Na2S4SnZn (space group I-42m)
functional: r2SCAN
ΔHf: -0.96 eV/atom

Zr2Co2GeSb (space group I-42d)
functional: MACE-MPA-0 (machine-learned potential)
K0: 150 GPa